Computed values

crystal	case	functional	remark	result
a free-standing (110) film of 6 cation layers cut from rutile (P42/mnm) TiO2	2×1 cell, bare, doped with 2 Nd for Ti and 1 O vacancy per 38 Å² cell, dopants in the outermost cation layer	one-shot HSE06 on r²SCAN+rVV10 orbitals and geometries	not checked against measurements; one-shot gaps come out too wide in this compound; the k-mesh can miss a band edge; 4f levels left out	electron affinity (E_vac − EC), near-dopant face 4.46 eV; E_vac − E_CBM at the far surface 4.38 eV; calculated energy gap (counting any surface states) 3.9 eV
isolated slab with 3 metal-atom layers built from bulk P42/nmc Hf0.5Zr0.5O2 in the (101) orientation	indexed on a 3.6 × 3.6 × 5.2 Å cell, Hf and Zr in alternate planes, in-plane lattice relaxed, with areas as cut, bare	r²SCAN+rVV10	not checked against measurements; the k-mesh can miss a band edge	EEA from the bulk CB edge on the high-vacuum-level side of the film 2.78 eV; bulk-based EA of the surface with the lower E_vac 2.75 eV